Simulation summary

HSE06 ΔSCF on r²SCAN geometries predicts that an In atom (with a share of the trapped electrons; neighbours O at 2.08, 2.18, 2.21 and 2.23 Å; nearest metal In at 2.99 Å; 1.88 Å from the defect) at an O vacancy with one H 4.0 Å away (charge -1; as H on metal; the missing O was bonded to 4 In; the metals nearest to the vacant site are In at 1.7 Å, In at 1.9 Å, In at 2.0 Å, Zn at 3.7 Å and Ga at 3.8 Å) in amorphous mixed oxide of indium, gallium and zinc in the atomic proportions 4:1:1 (remark: not checked against measurements; a learned potential made the glass; metals trap two of the electrons, and in HSE06 such forms are almost never as stable as charge +1; without the cell's charged background, about 0.2 eV higher per unit of positive charge) has an indium 3d core-level binding energy minus its mean value in the film without defects of 0.07 eV.
LAK ΔSCF on r²SCAN geometries gives the nearest metal to an H on metal at interstitial H (charge -1) in amorphous InZnO_x (In/Zn = 1/1) (remark: not checked against measurements; a learned potential made the glass; without the cell's charged background, about 0.2 eV higher per unit of positive charge; some sites aren't minima in HSE06; some sites include a lasting rearrangement of the glass; most sites probably have a lower form) a mean In 3d core-level binding-energy shift over 11 In sites (relative to the In mean in the defect-free film) of -0.16 eV, an In 3d binding energy minus its mean value in the defect-free film (minimum over 11 In sites) of -0.47 eV, a ΔBE(In 3d) relative to the In mean in the defect-free film (max of 11 In sites) of 0.43 eV, a ΔBE(In 3d) vs. the defect-free film's In mean, avg. of the 5 sites bonded to 4 O + 1 H of -0.19 eV and a ΔBE(In 3d) vs. the defect-free film's In mean, avg. of the 5 sites bonded to 5 O + 1 H of -0.25 eV.